First-principles data

According to harmonic transition-state theory on optB88-vdW//rev-vdW-DF2, Hacac* → acac* + H* on the Al/Ru-terminated RuAl(110) surface (Hacac: acetylacetone (enol), acac: acetylacetonate) (remark: the same calculation in rev-vdW-DF2 missed its lab check on barriers) has a log10 of the forward rate constant in s⁻¹ at 200 °C of 10.5, a log10 of the forward rate constant in s⁻¹ at 300 °C of 11.0, a log10 of the forward rate constant in s⁻¹ at 400 °C of 11.3, a log10 of the reverse rate constant in s⁻¹ at 300 °C, per site at unit coverages of 3.0 and a log10 of the reaction probability per incident gas molecule at 300 °C of 0.0. At the harmonic transition-state theory on optB88-vdW//rev-vdW-DF2 level, the reaction Cu(P(CH3)3)(Cp)* → Cu(P(CH3)3)* + (Cp)* on Al-terminated θ-CuAl2(001) precovered with 2.7 CH3CH(CH2)CH3 per nm² (surface cell area 1.83 nm²) (remark: the same calculation in rev-vdW-DF2 missed its lab check on clean surfaces' barriers; the surface itself rearranges; a bond is so stretched that an adsorbate may be little more than its pieces; the layer rearranges into a higher form than its reference, and a lower one may exist; the saddle has no imaginary mode on a rigid slab; the search may have missed a lower arrangement of the layer; may be too fast, as any rise to the separated fragments isn't counted) shows a log10 of the forward rate constant in s⁻¹ at 200 °C of 11.1, a log10 of the forward rate constant in s⁻¹ at 300 °C of 11.3 and a log10 of the forward rate constant in s⁻¹ at 400 °C of 11.5. At the harmonic transition-state theory on RPBE//rev-vdW-DF2 level, the reaction Al(acac)(CH3)2* → Al(acac)(CH3)* + CH3* on Ru(10-11) (acac: acetylacetonate) shows a log10 of the forward rate constant in s⁻¹ at 200 °C of 11.8, a log10 of the forward rate constant in s⁻¹ at 300 °C of 11.9, a log10 of the forward rate constant in s⁻¹ at 400 °C of 12.1, a log10 of the reverse rate constant in s⁻¹ at 300 °C, per site at unit coverages of 5.7 and a log10 of the reaction probability per incident gas molecule at 300 °C of -5.4. According to harmonic transition-state theory on optB88-vdW//rev-vdW-DF2, the reaction Mo((CH3)3CN)2(N(CH3)2)2* → Mo((CH3)3CN)2(CH3NCH2)(N(CH3)2)* + H* on Si-terminated tetragonal MoSi2(112) precovered with 3.6 I per nm² (surface cell area 1.65 nm²) (remark: the same calculation in rev-vdW-DF2 missed its lab check on clean surfaces' barriers; may be too fast, as any rise to the separated fragments isn't counted) has a log10 of the forward rate constant in s⁻¹ at 200 °C of -3.5, a log10 of the forward rate constant in s⁻¹ at 300 °C of -0.6 and a log10 of the forward rate constant in s⁻¹ at 400 °C of 1.5. At the harmonic transition-state theory on r²SCAN+rVV10//rev-vdW-DF2 level, CH2CHCH(CH2)O* dissociation to CH2CCH(CH2)O* + H* at the (100) surface of rhodium (remark: the same calculation in rev-vdW-DF2 missed its lab check on barriers) shows a log10 of the forward rate constant in s⁻¹ at 200 °C of 7.2, a log10 of the forward rate constant in s⁻¹ at 300 °C of 8.2, a log10 of the forward rate constant in s⁻¹ at 400 °C of 9.0 and a log10 of the reverse rate constant in s⁻¹ at 300 °C, per site at unit coverages of 7.2. According to harmonic transition-state theory on r²SCAN+rVV10//rev-vdW-DF2, the surface reaction CH3OH* → CH3O* + H* over Mo(321) in the presence of 1.8 adsorbed acac groups per nm² (1.67 nm² cell, acac: acetylacetonate) (remark: the same calculation in rev-vdW-DF2 missed its lab check on clean surfaces' barriers; the layer has a lower arrangement that the search missed) has a log10 of the forward rate constant in s⁻¹ at 200 °C of 11.2, a log10 of the forward rate constant in s⁻¹ at 300 °C of 11.5, a log10 of the forward rate constant in s⁻¹ at 400 °C of 11.8 and a log10 of the reverse rate constant in s⁻¹ at 300 °C, per site at unit coverages of -7.2. According to harmonic transition-state theory on optB88-vdW//rev-vdW-DF2, the reaction CH3CH2CH2CH3* → CH3CH2CH2CH2* + H* on Al/Cu-terminated η2-CuAl(001) (axes b < c < a) (remark: the same calculation in rev-vdW-DF2 missed its lab check on barriers) has a log10 of the forward rate constant in s⁻¹ at 200 °C of -2.3, a log10 of the forward rate constant in s⁻¹ at 300 °C of 0.1, a log10 of the forward rate constant in s⁻¹ at 400 °C of 1.9, a log10 of the reverse rate constant in s⁻¹ at 300 °C, per site at unit coverages of -0.9 and a log10 of the reaction probability per incident gas molecule at 300 °C of -11.2. At the harmonic transition-state theory on optB88-vdW//rev-vdW-DF2 level, the reaction IrCp(CO)2* → Ir(cyclo[CCHCHCHCH])(CO)2* + H* on Ir(100) (remark: the same calculation in rev-vdW-DF2 missed its lab check on barriers; an adsorbate's ring lies on the surface, and has nearly left its metal; it probably has a faster way to split) shows a log10 of the forward rate constant in s⁻¹ at 200 °C of 5.9, a log10 of the forward rate constant in s⁻¹ at 300 °C of 7.2, a log10 of the forward rate constant in s⁻¹ at 400 °C of 8.1 and a log10 of the reverse rate constant in s⁻¹ at 300 °C, per site at unit coverages of 0.7. At the harmonic transition-state theory on r²SCAN+rVV10//rev-vdW-DF2 level, the loss of one H atom from adsorbed CH2CCH2 to the Hf/N-terminated HfN(100) surface, leaving CH2CCH* and H* (remark: the same calculation in rev-vdW-DF2 missed its lab check on barriers) shows a log10 of the forward rate constant in s⁻¹ at 200 °C of 2.0, a log10 of the forward rate constant in s⁻¹ at 300 °C of 4.0, a log10 of the forward rate constant in s⁻¹ at 400 °C of 5.5, a log10 of the reverse rate constant in s⁻¹ at 300 °C, per site at unit coverages of 3.6 and a log10 of the reaction probability per incident gas molecule at 300 °C of 0.0. According to harmonic transition-state theory on r²SCAN+rVV10//rev-vdW-DF2, SiBr2I_ad → SiBrI_ad + Br_ad on the (010) facet of ScSi terminated by both Sc and Si (axis lengths c < a < b) (remark: the same calculation in rev-vdW-DF2 missed its lab check on barriers; further bonds break past the saddle) has a log10 of the forward rate constant in s⁻¹ at 200 °C of 11.9, a log10 of the forward rate constant in s⁻¹ at 300 °C of 12.0, a log10 of the forward rate constant in s⁻¹ at 400 °C of 12.1 and a log10 of the reverse rate constant in s⁻¹ at 300 °C, per site at unit coverages of 1.9. According to harmonic transition-state theory on optB88-vdW//rev-vdW-DF2, the reaction Cu(P(CH3)3)(Cp)* + O* → Cu(cyclo[CCHCHCHCH])(P(CH3)3)* + OH* on Cu(111) (remark: the same calculation in rev-vdW-DF2 missed its lab check on barriers) has a log₁₀(k_1/s⁻¹), forward step, per site with θ = 1 for each adsorbed reactant, T = 200 °C of 5.1, a log₁₀(k_1/s⁻¹), forward step, per site with θ = 1 for each adsorbed reactant, T = 300 °C of 6.4 and a log₁₀(k_1/s⁻¹), forward step, per site with θ = 1 for each adsorbed reactant, T = 400 °C of 7.4. At the harmonic transition-state theory on optB88-vdW//rev-vdW-DF2 level, the reaction SiH3SiHSiH3* → SiH3SiH* + SiH3* on Ni/Si-terminated NiSi(010) (axes b < a < c) (remark: the same calculation in rev-vdW-DF2 missed its lab check on barriers; the surface itself rearranges; an adsorbate has partly split) shows a log10 of the forward rate constant in s⁻¹ at 200 °C of 11.1, a log10 of the forward rate constant in s⁻¹ at 300 °C of 11.5 and a log10 of the forward rate constant in s⁻¹ at 400 °C of 11.7.